We ran r²SCAN on a free-standing 1.94 nm thick (10-10) film of Al3Ir (space group P63/mmc) (16 atomic layers, both faces Al-terminated) (remark: this method missed its lab check on elements' work functions; partly reconstructed from the ideal cut) and found that its work function is 4.33 eV. We ran PBEsol on rescaled r²SCAN geometries on a freestanding NW (wire axis ∥ [110], D = 0.56 nm) of OsSi (space group Pm-3m) (8 atoms per repeat, as Os4Si4) (remark: this method missed its lab check on elements' work functions) and found that its work function is 4.88 eV. We ran r²SCAN+rVV10 on S/Rh(111) with 12.1 S atoms nm⁻² adsorbed on the originally clean surface (0.75 nm² cell) (remark: a rebuilt layer, which a real surface needn't reach; r2SCAN+rVV10's magnetism here may be an artefact; this method missed its lab check on level shifts) and found that its work function is 5.02 eV and its change in work function from the unmodified surface is -0.22 eV. We ran rev-vdW-DF2 on an adlayer of dmap on Al/Cu-terminated η2-CuAl(001) (axes b < c < a) (1.48 nm² cell, dmap: 1-dimethylamino-2-propoxide) and found that its work function (0.7 per nm²) is 3.47 eV, its mean Bader charge per adsorbate (0.7 per nm²) is -0.97 e, its work function (1.4 per nm²) is 3.06 eV, its mean Bader charge per adsorbate (1.4 per nm²) is -0.99 e, its work function (2.0 per nm²) is 2.76 eV and its mean Bader charge per adsorbate (2.0 per nm²) is -0.97 e. When a free-standing 1.3 nm diameter [100] nanowire of HfSi2 (space group Cmcm) (30 atoms per repeat, as Hf10Si20) is calculated with PBEsol on rescaled r²SCAN geometries (remark: this method missed its lab check on elements' work functions; partly reconstructed from the ideal cut), the work function is 4.37 eV. We ran r²SCAN on a free-standing 0.64 nm thick (111) film of Nb3Al (space group Pm-3n) (9 atomic layers, both faces Al-terminated) (remark: this method missed its lab check on elements' work functions) and found that its work function is 3.93 eV. When N(CH3)3 adsorbates on θ-CuAl2(101) with Al/Cu termination (1.41 nm² cell) is calculated with rev-vdW-DF2, the work function (0.7 per nm²) is 3.69 eV, the mean Bader charge per adsorbate (0.7 per nm²) is -0.09 e, the work function (1.4 per nm²) is 3.03 eV, the mean Bader charge per adsorbate (1.4 per nm²) is -0.11 e, the work function (2.1 per nm²) is 2.61 eV and the mean Bader charge per adsorbate (2.1 per nm²) is -0.13 e. When a freestanding 1.27 nm thick membrane with (110) surface orientation, made of TiAl (space group P4/mmm) (indices of the four-atom cell, 9 atomic layers, both faces Al-terminated) is calculated with RPBE on rescaled r²SCAN geometries (remark: this method missed its lab check on elements' work functions), the work function is 4.05 eV. We ran PBEsol on rescaled r²SCAN geometries on a freestanding 3.04 nm thick membrane with (111) surface orientation, made of ZrN (space group Fm-3m) (23 atomic layers, both faces Zr-terminated) (remark: this method missed its lab check on elements' work functions) and found that its work function is 4.47 eV. We ran RPBE//r²SCAN+rVV10 on rearranged bare C54-TiSi2(001) carrying 0.6 adsorbed Br per nm² (1.57 nm² cell) (remark: a rebuilt layer, which a real surface needn't reach) and found that its work function is 4.39 eV and its change in work function from the unmodified surface is 0.09 eV. When initially clean NbN(100) after O-for-N substitution at 5.2 nm⁻² (0.78 nm² cell) is calculated with rev-vdW-DF2//r²SCAN+rVV10 (remark: the slab may be too thin), the work function is 4.80 eV and the change in work function from the unmodified surface is 1.24 eV. When initially bare Au(111), after adsorbing 6.9 Cl per nm² (0.87 nm² cell) is calculated with RPBE//r²SCAN+rVV10 (remark: a rebuilt layer, which a real surface needn't reach; r2SCAN+rVV10 missed its lab check on level shifts), the work function is 5.89 eV and the change in work function from the unmodified surface is 0.90 eV. We ran rev-vdW-DF2 on CH3C adlayer on Al-terminated NiAl(100) (1.0 nm² cell) (remark: a forced packing, past saturation) and found that its work function (12.1 per nm²) is 3.43 eV and its mean Bader charge per adsorbate (12.1 per nm²) is -1.82 e. We ran RPBE//r²SCAN+rVV10 on initially bare Ru(10-10), after adsorbing 4.4 Cl per nm² (0.92 nm² cell) (remark: its electronic state is in doubt; r2SCAN+rVV10 missed its lab check on level shifts; r2SCAN+rVV10's magnetism here may be an artefact) and found that its work function is 5.22 eV and its change in work function from the unmodified surface is 0.66 eV. When a freestanding 1.19 nm thick membrane with (110) surface orientation, made of ScAl (space group Pm-3m) (5 atomic layers) is calculated with r²SCAN (remark: this method missed its lab check on elements' work functions), the work function is 3.78 eV. When a free-standing 1.73 nm thick (100) film of NbAs (space group I41md) (10 atomic layers) is calculated with RPBE on rescaled r²SCAN geometries (remark: this method missed its lab check on elements' work functions), the work function is 4.38 eV.